DFT results

When one impact of a neutral 50 eV Ar atom on bare Cu(111) (incident along the normal, on a line that passes 0.71 Å from Cu at the top and 1.90 Å from Cu at the top, slab at 0 K) is calculated with PBEsol on r2SCAN geometries (remark: not checked against measurements; one trajectory, not a mean), the residual energy change ΔE (relaxed slab and departed species at rest minus unperturbed slab and free projectile) is 1.93 eV. When an ordered monolayer of the phosphonic acid C8H19O3P (R-PO(OH)2 → RPO3* + H2, R = octyl) on clean aluminum (111) surface (4.15 molecules per nm², 2 per cell) is calculated with BEEF-vdW on rev-vdW-DF2 geometries (remark: not checked against measurements), the bare-substrate work function is 4.27 eV.